DFT results

The (001) surface of VMoTaO6 (P-42_1m, tetragonal) (17.1 Å thick) was studied in WC, where its mean density of states in a window of roughly ±0.2 eV centred on EF equals 0.267 states/eV per atom.